Q: What does DFT-r2SCAN give for Cr1 Mn3 Na1 Te5 [Ama2] (element: Na)?
A: The field gradient Vzz at Na is 0.07 10²¹ V/m², the asymmetry η of the gradient at Na is 0.10, the quadrupole coupling of ²³Na is 0.18 MHz and the quadrupole resonance frequency of ²³Na is 0.09 MHz.